DFT results

Formula & Space group & Method & Theoretical VBM–CBM gap [eV] \\
\hline
Pt2 Sr1 Ti2 & I4/mmm & DFT-HSE06 & 0.00 \\